DFT results

rev-vdW-DF2 predicts that SiH3SiH2 adsorbed on Si-terminated TaSi2(10-12) precovered with 15.7 F per nm² (1.53 nm² cell) (remark: the surface itself rearranges; the layer rearranges into a lower form than its reference; an adsorbed state may be short-lived; the layer has a lower arrangement that the search missed; the search may have missed a lower arrangement of the layer; may include a further rebuilding of the surface) has a minimum Si(ads)-Si(surf) bond distance of 2.41 Å, a silicon–hydrogen bond length in the adsorbate of 1.49 Å and an intra-adsorbate Si–Si bond length of 2.36 Å.